Computed values

We ran r2SCAN+rVV10//rev-vdW-DF2 on the reaction Rh(CH2CHCHCH2)(Cp)* + H* → Rh(CH2CHCHCH2)* + CpH* on Rh(111) precovered with 12.7 H per nm² (1.57 nm² cell) (remark: the same calculation in rev-vdW-DF2 missed its lab check on clean surfaces' barriers; an adsorbate's ring lies on the surface, and has nearly left its metal; an adsorbed state may be short-lived; the barrier may be too low, as DFT didn't follow the whole path; the slab's lower magnetic state isn't used) and found that its transition-state energy relative to the separately adsorbed reactants is 0.80 eV.
We ran r2SCAN+rVV10//rev-vdW-DF2 on the reaction of adsorbed H₂ with adsorbed I to give adsorbed HI and adsorbed H on the (100) surface of HfN terminated by both Hf and N (remark: the same calculation in rev-vdW-DF2 missed its lab check; freeing the products takes more than this barrier; the path's real top is probably higher; only an estimate, as no saddle converged; a reactant or product has no intact minimum) and found that its transition-state energy relative to the separately adsorbed reactants is 2.11 eV.
When the MoCl₅ + SiH₃ → MoCl₄ + SiH₃Cl reaction with all species adsorbed on Si-terminated Mo₅Si₃(110) is calculated with r2SCAN+rVV10//rev-vdW-DF2 (remark: the same calculation in rev-vdW-DF2 missed its lab check; a much lower path may exist; only an estimate, as no saddle converged; further bonds break past the saddle), the transition-state energy relative to the separately adsorbed reactants is 2.62 eV.
We ran rev-vdW-DF2 on cyclo[CCH(O)CH₂CH₂CHCHCH₂CH₂]_ad + O_ad → cyclo[CCH(O)CH₂CH₂CCHCH₂CH₂]_ad + OH_ad on the (100) surface of Ir (remark: this method missed its lab check) and found that its transition-state energy relative to the separately adsorbed reactants is 1.26 eV.
When Hf(CH₃) + H → Hf + CH₄, all adsorbed, on Si-terminated HfSi(210) (axes b < c < a) is calculated with optB88-vdW//rev-vdW-DF2 (remark: the same calculation in rev-vdW-DF2 missed its lab check; the saddle is only one stage's, and another may be higher; a lower minimum lies just before the saddle; DFT didn't follow the whole path), the transition-state energy relative to the separately adsorbed reactants is 0.86 eV.
When AlH(CH₃)₂I* + Cu* ⟶ AlH(CH₃)I* + Cu(CH₃)* on the mixed Al-Cu termination of the θ phase of CuAl₂, (101) face is calculated with r2SCAN+rVV10//rev-vdW-DF2 (remark: the same calculation in rev-vdW-DF2 missed its lab check; a bond is so stretched that an adsorbate may be little more than its pieces; the barrier may be far too high, as the path may not begin at the reactant's lowest pose; only an estimate, as no saddle converged; further bonds break past the saddle), the transition-state energy relative to the separately adsorbed reactants is 1.30 eV.
We ran r2SCAN+rVV10//rev-vdW-DF2 on the reaction Mo(CH2CHCH2)Cp(CO)2* + O* → MoCp(CO)2* + CH2CH(CH2)O* on Mo(110) precovered with 4.6 O per nm² (periodic surface cell of 1.75 square nanometres) (remark: the same calculation in rev-vdW-DF2 missed its lab check on clean surfaces' barriers; only an estimate, as no saddle converged) and found that its transition-state energy relative to the separately adsorbed reactants is 2.05 eV.
When the reaction Ru(dmpd)2* + O* → Ru(dmpd)* + CH3C(CH2)CHC(CH2)(CH3)O* on Ru(10-15) precovered with 5.9 O per nm² (1.69 nm² cell, dmpd: 2,4-dimethylpentadienyl) is calculated with RPBE//rev-vdW-DF2 (remark: the layer rearranges into a higher form than its reference, and a lower one may exist; the search may have missed a lower arrangement of the layer; DFT didn't follow the whole path), the transition-state energy relative to the separately adsorbed reactants is 0.87 eV.
We ran rev-vdW-DF2 on the reaction Mo(N(CH3)2)4(NH)* + H* → Mo(N(CH3)2)3(NH)* + HN(CH3)2* on Mo/N-terminated β-Mo2N(001) (remark: this method missed its lab check) and found that its transition-state energy relative to the separately adsorbed reactants is 1.30 eV.